Computed values

* cadmium zinc tungsten oxide CdZnW2O8 in P2, +2.4% uniaxial strain along [100]: PBEsol strain energy 2.546 meV atom⁻¹, uniaxial stress (+ tensile, − compressive) 3.109 GPa
* Cd2SiO4 in I4/mmm: HSE06@PBE calculated E_gap 1.97 eV
* FeCo3PtNi3 intermetallic in Pmm2, +1.2% uniaxial strain along [010]: MACE-MPA-0 (machine-learned potential) strain energy 1.656 meV atom⁻¹, uniaxial stress (+ tensile, − compressive) 3.718 GPa
* indium gallium arsenide In4Ga3As7 in R3m, R3m order with 14% unlike pairs: WC (remark: doubtful: it includes the strain energy of another functional's geometry) heat of formation -0.23 eV atom⁻¹
* tungsten molybdenum oxide WMoO6 in P2_1, +3% uniaxial strain along [010], other dimensions held: PBE strain energy 3.884 meV atom⁻¹, uniaxial stress (+ tensile, − compressive) 3.168 GPa
* tin silicide SnSi2 in I-4m2, -2.25% biaxial strain in the (001) plane: PBEsol unit-cell parameter a 4.008 Å, lattice constant c 17.77 Å, density 4.068 g cm⁻³, ⟨dNN⟩ 2.464 Å, shortest bond length from Sn to its first coordination sphere 2.543 Å, maximum first-shell bond length around tin 2.554 Å
* calcium strontium titanium oxide CaSrTi2O6 in Amm2, on the lattice of CaSrZr2O6: PBEsol calculated Eg^dir 2.865 eV
* Ni6CSn2 in P-62m: LDA heat of formation -0.02 eV atom⁻¹
* potassium lanthanum tin oxide KLaSn2O6 in P4/mmm, +1.6% biaxial strain in the (001) plane: r2SCAN strain energy 6.407 meV atom⁻¹, mean in-plane stress σ∥ (positive = tensile) 4.981 GPa
* tantalum niobium chromium nitride Ta3NbCr2N6 in Pm, spins ferromagnetic: PBE heat of formation -0.79 eV atom⁻¹
* Cs2GeF6 in Fm-3m, on the lattice of Cs2SiF6: HSE06@PBE calculated E_gap 8.82 eV
* Zn7S2Se5 in R3m, +2.25% uniaxial strain along [0001], other dimensions held: LDA strain energy 4.411 meV atom⁻¹, uniaxial stress (+ tensile, − compressive) 2.959 GPa